DFT results

crystal; case; method; remark; result
SiClN(CH3)2 adsorbed on Si-terminated NiSi2(111); -; rev-vdW-DF2; this method missed its lab check; formation energy relative to CH4(g), NH3(g), SiH4(g), HCl(g) and H2(g) -0.27 eV
near-interface oxygen vacancy in a-HfO2/a-InGa3Zn2O8; interface 1, depth 4.4 Å into a-HfO2, first shell of 3 Hf, Fermi energy at the a-InGa3Zn2O8 VBM, molecular O2 as reference; HSE06; "one site in one model; not checked against measurements"; "E_f (q = +1) 1.98 eV; E_f (q = 0) 6.48 eV"
F on O's site in amorphous Ga2O3; at an O site originally bonded to Ga at 1.86 Å, Ga at 1.89 Å, Ga at 1.96 Å, Fermi level at the conduction band minimum, against ½F2 and ½O2; HSE06 (relaxed in HSE06); "a learned potential made the glass; not checked against measurements; one site in one model; includes a lasting rearrangement of the glass"; E_f (q = -1) 0.50 eV
SiHOCH(CH2N(CH3)2)(CH3) surface species on copper (111); -; RPBE//rev-vdW-DF2; the same calculation in rev-vdW-DF2 missed its lab check; formation energy relative to CH4(g), NH3(g), H2O(g), SiH4(g) and H2(g) 5.74 eV
a-InGaZnO (In:Ga:Zn = 3:1:2) with one O atom replaced by N; for EF at the conduction band minimum and ½N2 and ½O2 reservoirs, at the oxygen site formerly bound to indium at 2.08, 2.09 and 2.12 Å; r2SCAN; "a learned potential made the glass; not checked against measurements, and a related check on crystals missed; one site in one model"; E_f (q = +1) 5.33 eV
Ru(0001) with adsorbed AlF2; -; optB88-vdW//rev-vdW-DF2; the same calculation in rev-vdW-DF2 missed its lab check; energy of formation from Al(s), HF(g) and H2(g) -4.26 eV
CHOH surface species on an Al3Ti(110) slab with aluminum termination; -; optB88-vdW//rev-vdW-DF2; the same calculation in rev-vdW-DF2 missed its lab check; formation energy (gas-phase references: CH4, H2O, H2) 1.74 eV
interstitial O near the Si4O5N2/Si(001) interface; 0.5 Å into the Si from interface 2, bonded to 2 Si at charge 0, Fermi level at the VBM of Si, against O2 molecules; HISS; "one site in one model; not checked against measurements"; E_f (q = 0) -4.57 eV
N on O's site in amorphous InGaZnO4; at an O site originally bonded to Ga at 1.83 Å, Zn at 1.93 Å, Zn at 1.96 Å, Fermi level at the conduction band minimum, against ½N2 and ½O2; HSE06; "a learned potential made the glass; not checked against measurements, and a related check on crystals missed; one site in one model; includes a lasting rearrangement of the glass"; E_f (q = +1) 5.78 eV
CNH on the (111) surface of rhodium precovered with 4.0 carbon atoms per nm²; periodic surface cell of 1.01 square nanometres; optB88-vdW//rev-vdW-DF2; the same calculation in rev-vdW-DF2 missed its lab check on clean surfaces; "formation energy (gas-phase references: CH4, NH3, H2) 1.75 eV; adsorption energy penalty vs. the clean surface (positive = weaker binding) 0.27 eV"
SiClOH adsorbed on Si-terminated Mo5Si3(110); -; optB88-vdW//rev-vdW-DF2; the same calculation in rev-vdW-DF2 missed its lab check; E_form using H2O, SiH4, HCl and H2 gases as references -2.72 eV
a-InGaZnO (In:Ga:Zn = 1:3:2) with one O atom replaced by Cl; originally fourfold-coordinated O site, 1.84 Å to Ga, 1.98 Å to Zn, 2.01 Å to Ga, 2.16 Å to Zn, Fermi level at the bottom of the conduction band, ½Cl2 and ½O2 as references; HISS; "a learned potential made the glass; not checked against measurements; one site in one model; a lower form of another sort isn't counted"; E_f (q = +1) 3.65 eV
Sc(C2H5)Br2 on the mixed aluminum/scandium-terminated Al3Sc (111) surface; -; RPBE//rev-vdW-DF2; the same calculation in rev-vdW-DF2 missed its lab check; E_form using solid Sc and HBr, CH4 and H2 gases as references -2.76 eV
iPr-amd adsorbed on Ni/Si-terminated NiSi(010) (axes b < a < c); iPr-amd: N,N'-diisopropylacetamidinate; optB88-vdW//rev-vdW-DF2; the same calculation in rev-vdW-DF2 missed its lab check; formation energy (gas-phase references: CH4, NH3, H2) 4.27 eV
Mo(110) with adsorbed NH; -; RPBE//rev-vdW-DF2; the same calculation in rev-vdW-DF2 missed its lab check; formation energy ΔEf with respect to gaseous NH3 and H2 -0.97 eV
CH3C(CH2)C(CH3)CH3 adsorbed on Ru/Si-terminated CsCl-type RuSi(110); -; rev-vdW-DF2; this method missed its lab check; formation energy ΔEf with respect to gaseous CH4 and H2 4.11 eV
interstitial O in amorphous In-Zn oxide (In:Zn = 1:1); at a site where it rests at charge 0 as a peroxide ion, with O bonded to Zn at 2.02 Å, In at 2.24 Å, and O bonded to In at 2.19 Å, In at 2.32 Å, Fermi level at the conduction band minimum, against ½O2; HISS; "a learned potential made the glass; not checked against measurements, and a related check on crystals missed; one site in one model; includes a lasting rearrangement of the glass"; "E_f (q = 0) 0.25 eV; E_f (q = -2) -1.41 eV"
Cl on O's site in amorphous In-Ga-Zn oxide (In:Ga:Zn = 3:1:1); at an O site originally bonded to Zn at 1.96 Å, Zn at 2.06 Å, In at 2.08 Å, Zn at 2.14 Å, Fermi level at the conduction band minimum, against ½Cl2 and ½O2; HSE06; "a learned potential made the glass; not checked against measurements; one site in one model; the ion has left its site, so it's more like an interstitial near a neutral vacancy"; E_f (q = -1) 2.74 eV
CHC(O)O adsorbed on Ir(211); -; r²SCAN+rVV10//rev-vdW-DF2; the same calculation in rev-vdW-DF2 missed its lab check; formation energy (gas-phase references: CH4, H2O, H2) 2.46 eV
Cl on O's site in amorphous In-Ga-Zn oxide (In:Ga:Zn = 1:3:6); at an O site originally bonded to Ga at 1.82 Å, Ga at 1.83 Å, Zn at 1.98 Å, Fermi level at the conduction band minimum, against ½Cl2 and ½O2; DD-PBE0; "a learned potential made the glass; not checked against measurements; one site in one model"; E_f (q = +1) 3.53 eV
CH2CHCH adsorbed on Ni-terminated δ-Ni2Si(100) (axes b < a < c); -; optB88-vdW//rev-vdW-DF2; the same calculation in rev-vdW-DF2 missed its lab check; formation energy ΔEf with respect to gaseous CH4 and H2 2.86 eV
amorphous indium zinc oxide (5:1 In:Zn) with one O replaced by F; O site originally coordinated by Zn (2.07 Å) and three In (2.16, 2.19, 2.33 Å), EF at the CBM, referenced to ½F2 and ½O2; HISS; "a learned potential made the glass; not checked against measurements; one site in one model; includes a lasting rearrangement of the glass"; E_f (q = -1) 0.86 eV
AlH3I surface species on an Al3Ta(110) slab with aluminum termination; -; optB88-vdW//rev-vdW-DF2; the same calculation in rev-vdW-DF2 missed its lab check; energy of formation from Al(s), HI(g) and H2(g) -2.56 eV
an O vacancy holding two H in amorphous In-Ga oxide (In:Ga = 1:1); mean over sites, Fermi level at the conduction band minimum, against ½O2 and ½H2; HSE06; "a learned potential made the glass; not checked against measurements"; "E_f (q = +2) 3.05 eV; E_f (q = 0) 3.99 eV"
interstitial-type H defect near the boundary of non-crystalline SiO2 on non-crystalline InGaZnO4; d = 5.7 Å from interface 1 into a-SiO2, bonding: 1 O (q = +1), 1 Si (q = -1), EF = VBM of a-InGaZnO4, reference: molecular H2; HISS; "one site in one model; its depth differs with its charge; not checked against measurements"; E_f (q = +1) -2.99 eV
SiH3 adsorbed on Si-terminated IrSi(011) (axes b < a < c) precovered with 3.2 (Cp) per nm²; periodic surface cell of 1.57 square nanometres; optB88-vdW//rev-vdW-DF2; the same calculation in rev-vdW-DF2 missed its lab check on clean surfaces; formation energy ΔEf with respect to gaseous SiH4 and H2 -1.48 eV
CHCHCC adsorbed on Al/Rh-terminated RhAl(110); -; rev-vdW-DF2; this method missed its lab check; formation energy ΔEf with respect to gaseous CH4 and H2 5.89 eV
interstitial O in amorphous In-Ga-Zn oxide (In:Ga:Zn = 4:2:3); at a site where it rests at charge 0 as a peroxide ion, with O bonded to Ga at 1.96 Å, Zn at 2.07 Å, and O bonded to Zn at 2.19 Å, In at 2.29 Å, In at 2.37 Å, Fermi level at the conduction band minimum, against ½O2; HSE06 (relaxed in HSE06); "a learned potential made the glass; not checked against measurements, and a related check on crystals missed; one site in one model"; "E_f (q = 0) 0.77 eV; E_f (q = -1) 0.78 eV; E_f (q = -2) -0.15 eV"
SiClI2 on a C54 TiSi2(131) surface terminated by both Si and Ti atoms (indexed with a < b < c); -; RPBE//rev-vdW-DF2; "the same calculation in rev-vdW-DF2 missed its lab check; some starts fell apart, so it may be short-lived"; E_form using HCl, SiH4, HI and H2 gases as references -3.33 eV
amorphous indium gallium zinc oxide (In:Ga:Zn = 2:1:2 in atomic ratio) with interstitial fluorine; site where it relaxes to a fluoride ion in charge state -1, d(F–In) = 2.12, 2.48 Å, d(F–Zn) = 2.39 Å, EF = E_CBM, μ_F = ½E(F2); r2SCAN; "a learned potential made the glass; not checked against measurements; one site in one model"; E_f (q = -1) -3.34 eV
a-InGaZnO (In:Ga:Zn = 1:2:1) with one O atom replaced by F; former O site (originally Ga/Ga/Zn/In neighbors at 1.95/1.98/2.03/2.16 Å), EF at CB edge, vs. 1/2 F2 and 1/2 O2; HSE06; "a learned potential made the glass; not checked against measurements; one site in one model; includes a lasting rearrangement of the glass"; E_f (q = +1) -0.81 eV
(O2)_i in amorphous In–Ga–Zn–O (In:Ga:Zn = 2:1:1); next to a cavity, relaxed structure at charge 0: triplet-state O2, first O not metal-bound, second O bound to Zn at 2.49 Å, EF = EC, O2 gas reference; DD-PBE0; "a learned potential made the glass; not checked against measurements, and a related check on crystals missed; without dispersion; one site in one model"; "E_f (q = 0) 1.27 eV; E_f (q = -1) 0.49 eV"